{"formula": "α-cristobalite SiO2(101) slab bearing 4.9 single silanols (≡Si-OH) per square nanometer of surface", "case": "band of the symmetric O-C stretch of CH bonded to two O (one mode per cell) at the reacting site after the step O-Ru(C5H5)* + HCOOH → O-Ru(O2CH)* + CpH (earlier: RuCp2 binds at O-H and loses Cp as CpH), 1.6 nm² cell", "xc": "PBEsol", "remark": "not checked against measurements; the product may have lower forms", "integrated IR absorption intensity per cell, polarised along the surface normal [km/mol]": 11}